Calculations on Cl on C's site next to interstitial F in 4H-SiC in P63mc (4H polytype, charge +1, spin 1/2, on the hexagonal site of C, about C1 symmetry, nucleus: Si with 4 C at 1.87 to 1.91 Å, 3.13 Å from the atom with the most spin) with hybrid DFT (HSE06) (remark: the isotropic part lacks core polarization) yield an isotropic HFCC of ²⁹Si of -28.8 MHz and an axial spin-dipolar term b of the ²⁹Si A-tensor (A∥ = a_iso + 2b) of -1.97 MHz.